Computed values

At the DFT (LDA) level, Ge3C [P63mc] shows a near-Fermi-level density of states (DOS, window half-width ≈ 0.2 eV) of 0.186 states/eV per atom.
According to DFT-HSE06, Al2 Ru3 Ta1 [P4/mmm] has a lowest optical-branch frequency at the BZ center (negative for an imaginary mode) of 94.65 cm⁻¹.
According to DFT-HSE06, rock-salt ZrN [Fm-3m] (+3% uniaxial strain along [111], other dimensions held) has a calculated bandgap energy of 0.0 eV. In experiments on unstrained ZrN (NaCl type, Fm-3m), the band gap is 0 eV (a metal, no gap).
According to DFT-HSE06, I6 Sn1 Tl1 Y1 [P312] (with the lattice vectors of YTlGeI6) has a calculated E_g (direct) of 3.428 eV.
According to RPA@r2SCAN, C1 Li1 Sc1 [F-43m] has a formation enthalpy of -0.4 eV per atom.
At the DFT-HSE06 level, Ca5 O6 V1 [C2/m] (uniaxial [010] strain of -2%) (remark: not the ground state) shows a distance from vanadium to the furthest atom in its first coordination sphere of 2.281 Å and an average strain perpendicular to the loading direction of 0.459 %.
At the DSH level, Al4GeO8 [C2/m] shows a calculated bandgap energy of 8.0 eV.
At the rVV10 level, Br3 Cl1 H3 I2 Y3 [Cm] (with the lattice vectors of Ac3H3I2ClBr3) (remark: without LO-TO splitting) shows an ω_max(Γ) of 1067 cm⁻¹.
According to DFT (LDA), S5 Te1 Ti2 W1 [P3m1] (with the lattice vectors of WMo2S5Te) has a near-Fermi-level density of states (DOS, window half-width ≈ 0.2 eV) of 0.600 states/eV per atom, a spin polarization ratio near the Fermi energy of 13.08 % and a largest on-site spin moment of 0.220 μB.
According to PET-OMat-S+D3(BJ) (machine-learned potential), As1 Ca2 Mg2 P3 Sr2 [Cm] has a formation enthalpy of -1.1 eV per atom.
At the revPBE0 level, Al1 Ga2 N1 P2 [I-4m2] (uniaxial [001] strain of +1.5%) shows a calculated E_g (direct) of 2.126 eV.
According to evGW@r2SCAN, Ba1 I5 La1 [C2/c] has a calculated bandgap energy of 4.7 eV.